First-principles data

According to DFT-LDA, orthorhombic Hg₂Zn₃SeTe₄ (Imm2) has a shear modulus (Hill average) of 19.66 GPa and a Young's modulus (Hill average) of 52.65 GPa.
According to MACE-MPA-0 (machine-learned potential), orthorhombic HfZrTiGeO₈ (Pmmm) has a shear modulus (Hill average) of 97.82 GPa, a Young's modulus (Hill average) of 252.6 GPa, a highest zone-centre vibration of the computed cell of 765.6 cm⁻¹, a Poisson's ratio (Hill average) of 0.291, a longitudinal speed of sound in a polycrystal of 7.331 km/s and a transverse speed of sound in a polycrystal of 3.980 km/s.
At the rigid-ion Morse (force field) level, orthorhombic BaSr₂Zr₂SnO₉ (Cmmm) shows a shear modulus (Hill average) of 97.62 GPa, a Young's modulus (Hill average) of 246.1 GPa, a highest zone-centre vibration of the computed cell of 910.7 cm⁻¹, a Poisson's ratio (Hill average) of 0.260, a longitudinal speed of sound in a polycrystal of 7.151 km/s and a transverse speed of sound in a polycrystal of 4.071 km/s.
At the PET-OMat-S (machine-learned potential) level, Fe3CoNi4B4 (Amm2) shows a shear modulus (Hill average) of 110.5 GPa, a Young's modulus (Hill average) of 286.4 GPa, a highest zone-centre vibration of the computed cell of 539.1 cm⁻¹, an energy of mixing from FeNiB and CoNiB in the Fmmm structure of -0.764 meV/atom, a Poisson's ratio (Hill average) of 0.296 and a longitudinal speed of sound in a polycrystal of 6.922 km/s.
According to SevenNet-l3i5 (machine-learned potential), monoclinic Mg₂Cd₃SeTe₄ (Cm) has a shear modulus (Hill average) of 12.37 GPa, a Young's modulus (Hill average) of 33.21 GPa, a Poisson's ratio (Hill average) of 0.342, a longitudinal speed of sound in a polycrystal of 3.293 km/s, a transverse speed of sound in a polycrystal of 1.615 km/s and an elastic Debye temperature of 166.5 K.
According to GFN1-xTB (tight binding), In3AlN4 (Pm) has a shear modulus (Hill average) of 31.98 GPa, a Young's modulus (Hill average) of 84.71 GPa, a Poisson's ratio (Hill average) of 0.324, a Vickers hardness (empirical estimate) of 4.829 GPa, a longitudinal speed of sound in a polycrystal of 4.716 km/s and a transverse speed of sound in a polycrystal of 2.405 km/s.
According to MACE-MPA-0 (machine-learned potential), monoclinic ZrTiV₂Co₄Si₄ (Pm) has a shear modulus (Hill average) of 85.42 GPa, a Young's modulus (Hill average) of 222.8 GPa, a highest zone-centre vibration of the computed cell of 413.1 cm⁻¹, an energy of mixing from TiVCo2Si2 and ZrVCo2Si2 in the Pmn21 structure of -0.072 meV/atom, a Poisson's ratio (Hill average) of 0.304 and a longitudinal speed of sound in a polycrystal of 6.980 km/s.
According to SevenNet-l3i5 (machine-learned potential), monoclinic PdPtTe₄ (C2/m) has a shear modulus (Hill average) of 17.75 GPa, a Young's modulus (Hill average) of 47.15 GPa, a highest zone-centre vibration of the computed cell of 160.8 cm⁻¹, a Poisson's ratio (Hill average) of 0.328, a longitudinal speed of sound in a polycrystal of 2.821 km/s and a transverse speed of sound in a polycrystal of 1.426 km/s.